DFT results

Within r2SCAN+rVV10, Ba-doped polar orthorhombic Hf$_{0.5}$Zr$_{0.5}$O$_2$ (Pca2₁) with Ba on 3.12% of cation sites and charge-compensating vacancies on 1.56% of O sites ((111) thin film under +3% epitaxial strain, equal biaxial, one Zr$_{16}$Hf$_{15}$BaO$_{63}$ SQS supercell, single-domain, Cartesian 1 along the longest lattice vector of the polar cell, 3 along +P with fluorite as the zero of polarization) (remark: not checked against measurements; functionals disagree widely) is found to have a substrate-clamped piezoelectric constant d$_{33}$,f in the out-of-plane direction of -0.93 pm/V.